Simulation summary

Crystal & Space group & System & Method & net spin moment [μB per atom] \\
\hline
trigonal VHfTaS₆ & P3m1, No. 156 & -1% [11̄00] uniaxial strain & PBE+D3(BJ) & 0.1 \\